Simulation summary

At the DFT (r2SCAN) level, the (211) surface plane of Ag$_{3}$CsTe$_{3}$ (Pm-3n, no. 223) shows a surface energy of 0.2 J/m². According to r²SCAN+rVV10, 1T-hafnium ditelluride has a volume of 31 Å³ per atom. At the DFT (r2SCAN) level, the (101) surface of MgSnAsP (I212121) shows a surface energy of 0.8 J/m². According to DFT (r2SCAN), the (10-13) surface plane of ordered Hf$_{0.5}$Zr$_{0.5}$ (P-6m2, no. 187) has a surface energy of 2.0 J/m². According to r²SCAN+rVV10, the (010) surface plane of Hf$_{2}$InNb (Cmcm, no. 63) has a work function of 4.7 eV. According to r²SCAN, Reuss's bound at 300 K, B$_{4}$Rh$_{6}$Sr (P6/mmm, no. 191) has a Reuss bulk modulus at 300 K by r2SCAN of 182.9 GPa. At the DD-RSH-CAM with spin-orbit coupling level, InRb$_{2}$Te$_{2}$ (P2$_{1}$/c, no. 14) shows a calculated band gap of 1.9 eV. At the DFT (r2SCAN) level, RbInO (C2/m) shows an electronic permittivity of 4.95, a lowest optical vibration at Γ of 56 cm⁻¹, a highest vibration at Γ, with the longitudinal shift of 474 cm⁻¹, a lowest polar vibration of 72 cm⁻¹ and a static birefringence of 0.738.